Computed values

ωB97X-D3(BJ) predicts that gaseous NbH(SiHCl2)Cp(CO)3 has a molecular dipole moment of 5.23 D.
ωB97X-D3(BJ) gives gaseous MoH2(EtCp)I a molecular dipole moment of 3.93 D.